DFT results

Within rev-vdW-DF2, trigonal SnSi<sub>5</sub>C<sub>4</sub>Ge<sub>2</sub> (P3m1) (biaxially strained by +1.5% in the (10-10) plane) is found to have an electronic DOS in a window of about ±0.4 eV centered on the Fermi energy of 0.178 states/eV per atom.